Calculated properties

1. superlattice intrinsic stacking fault on (1 1 1) with displacement vector 1/3[-1 -1 2] in L12 Al3Lu: r²SCAN (remark: not checked against measurements) stacking fault energy 0.146 J/m²